Simulation summary

a near-interfacial H_i defect in the SiO₂-on-4H-SiC(1-100) structure (2.0 Å into the 4H-SiC from interface 1, bonded to 1 C + 1 Si at charge +1, bonded to 1 C at charge -1) was studied in HISS (remark: one site in one model; a metastable level in HSE06; the same calculation in HSE06 missed its lab check), where its Fermi level above the 4H-SiC VBM at which charge states +1 and 0 have equal formation energy equals 2.24 eV and its Fermi level above the 4H-SiC VBM at which charge states 0 and -1 have equal formation energy equals 1.91 eV.